DFT results

Ir6CaSi4 (space group #187)
functional: r2SCAN
dip position in the reflection spectrum: 700 nm
reflectance at the dip minimum: 48 %

C3H10Br3NSn (space group #4)
functional: r2SCAN+rVV10
modulus of elasticity in shear: 5.2 GPa
modulus of elasticity: 13.5 GPa
Poisson ratio: 0.29
ρ_calc: 2.87 g/cm3
modulus of hydrostatic compression: 10.9 GPa
universal anisotropy index (5G_V/GR + KV/KR − 6): 0.80

Pt4Pd3Fe (space group #139)
functional: r2SCAN
interband part of Im ε(ω) at a photon energy of 3 eV: 12
interband part of Im ε(ω) at a photon energy of 5 eV: 4.6

TbCsP4O12 (space group #4)
functional: r2SCAN
mean Cs Bader volume: 36.5 Å^3
mean Tb Bader volume: 13.6 Å^3
mean P Bader volume: 2.9 Å^3
mean O Bader volume: 16.4 Å^3